Simulation summary

tetragonal Hf5Te4(100)/orthorhombic Ta3N5(001) contact / r2SCAN+rVV10 with HSE06 band edges (remark: this method failed a lab check: a barrier's change between two metals on one substrate) / n-SBH: 0.40 eV / p-SBH: 1.83 eV
orthorhombic Ti9Se2(010)/rhombohedral KPrTe2(10-14) contact / r2SCAN+rVV10 with HSE06 band edges (remark: this method failed a lab check: a barrier's change between two metals on one substrate; 4f levels left out) / n-SBH: 0.15 eV / p-SBH: 1.45 eV
hexagonal AuSn(10-10)/monoclinic As2S3(010) interface / r2SCAN+rVV10 (remark: this method failed a lab check: work of separation) / interfacial work of separation: 0.45 J m⁻²
tetragonal Mo3B2(100)/tetragonal MgSiAs2(101) interface / r2SCAN+rVV10 (remark: this method failed a lab check: work of separation) / interfacial work of separation: 2.95 J m⁻²